Computed values

Cd2 Mg1 Te4 Zn1 (#160), -2.25% biaxial strain in the (0001) plane, other dimensions held
functional: r²SCAN
me*: 0.13 m_0

O6 Sn1 Ta2 (#15), -1.5% biaxial strain in the (010) plane
functional: PBEsol
remark: doubtful
me*: 1.42 m_0

Ce1 K3 S8 Sb2 (#14)
functional: MVS
remark: doubtful
me*: 3.78 m_0

C4H10Se (P1)
functional: LDA
me*: 0.96 m_0